Crystal; Symmetry; Case; Functional; Result
MgZn2SSe2; Cmc21; -; DFT-PBEsol; E_f -0.90 eV atom⁻¹
CuCaBa; No. 129; on the lattice of BaCaZn; DFT-r2SCAN; electron-phonon resistivity at 300 K 45.9 micro-ohm cm
Hf2BiNaO6; No. 44; +2% uniaxial strain along [001]; DFT-r2SCAN; "strain-induced change in total energy 2.741 meV atom⁻¹; σ_uniaxial (tensile > 0) 3.308 GPa"
Zn2PtTa; No. 99; -; vdW-DF2; "DOS within ~0.2 eV of EF 0.405 states/eV per atom; ⟨vF⟩ 4.612 10⁵ m/s"